Calculations on a (001) slab of monoclinic Ta₁₀Nb [C2/m] (21.3 Å slab) with HSE06 yield a computed band gap of 0.00 eV.